First-principles data

Formula & Space group & System & Functional & Remark & Result \\
\hline
Al4 Co1 Ni2 Pt1 & Amm2, #38 & - & DFT-PBEsol & - & heat of formation -0.73 eV atom⁻¹ \\
As2 Ba1 F8 & C2/m, #12 & - & rev-vdW-DF2 & - & volume 15.2 Å3/atom \\
C1 Cr1 Mn1 Sc2 Si2 & Cm, #8 & Cm-type order, 33% pairs of dissimilar atoms & AM05 & doubtful: it includes the strain energy of another functional's geometry & heat of formation -0.63 eV atom⁻¹ \\
Ba8 Cu3 Pd3 Zn2 & P1, #1 & - & hybrid DFT (HSE06) & - & calculated Eg 0.00 eV \\
Bi1 Sb1 Se1 Te2 & R3m, #160 & - & vdW-DF-cx & doubtful: the gap is so narrow that the bands may be inverted & hole eff. mass (directional harmonic avg.) 0.233 m0 \\
Fr2CuF5 & P4/mmm & - & MS2 & doubtful: it includes the strain energy of another functional's geometry & heat of formation -2.19 eV atom⁻¹ \\
As2 Ca1 Pd2 Sm1 & P-3m1, #164 & - & WC & - & total magnetic moment per atom 0.85 μ_B/atom \\
Ba1 Ga2 In2 O7 & R32, #155 & - & SevenNet-l3i5 (machine-learned potential) & without LO-TO splitting & maximum zone-center phonon frequency (no LO-TO splitting) 852 cm^-1 \\
Ag3 Ni1 & P4/mmm, #123 & - & MS-B86bl & - & heat of formation 0.16 eV atom⁻¹ \\
KLaSn2O6 & I-42m & - & DFT-PBEsol & - & volume 13.2 Å3/atom \\
bismuth iridate (Bi2Ir2O7) & Fd-3m, #227 & +1.6% axial strain in the [111] direction & HLE17 & - & DOS near EF (about ±0.4 eV) 0.375 states/eV per atom \\
ordered Si0.5Ge0.375Sn0.125 & Amm2, #38 & pressure: 1 GPa & PET-MAD-S 1.6 (machine-learned potential) & - & volume 22.5 Å3/atom \\
N3 Ti1 V1 Zr1 & P-3m1, #164 & P-3m1-type order, 0% pairs of dissimilar atoms & rSCAN & - & DOS near EF (about ±0.4 eV) 0.573 states/eV per atom \\
Co7 Ti1 & Fm-3m, #225 & - & SevenNet-0 (machine-learned potential) & without LO-TO splitting & maximum zone-center phonon frequency (no LO-TO splitting) 311 cm^-1 \\
As2 Au1 Ba4 Cu1 & P4/mmm, #123 & - & BEEF-vdW & - & average electron effective mass 0.16 m0 \\
ordered Cd0.375Hg0.625O & P1, #1 & pressure: 6 GPa & r²SCAN+D3(BJ) & - & volume 13.8 Å3/atom \\
As3 Ga1 In3 N1 & R3m, #160 & pressure: 8 GPa & DFT (r2SCAN) & - & dilatation ΔV/V -9.713 % \\
Co1 Ni2 Pt1 Si4 & Pm, #6 & +1% axial strain in the [100] direction & DFT (r2SCAN) & - & calculated Eg 0.00 eV \\
Ca1 Sr5 & P4/mmm, #123 & - & r²SCAN-L & - & volume 51.9 Å3/atom \\
Ga1 N2 Ni1 Ti4 & P-6m2, #187 & - & DFT (LDA) & - & DOS near EF (about ±0.2 eV) 0.746 states/eV per atom \\
ordered GaSe0.75S0.25 & Cm, #8 & Cm-type order, 50% pairs of dissimilar atoms & DD-r²SCANH & - & calculated Eg 2.47 eV \\
stannite copper cadmium tin sulfide & I-42m, #121 & -1% axial strain in the [110] direction & DFT (r2SCAN) & - & E_strain 0.569 meV atom⁻¹; applied uniaxial stress (σ > 0 for tension) -0.796 GPa \\
Ni1 V7 & Im-3m, #229 & - & MEAM (force field) & - & volume 13.2 Å3/atom \\
CHF3 & P6_3, #173 & pressure: 8 GPa & HSE06+D3 & - & calculated Eg 12.57 eV \\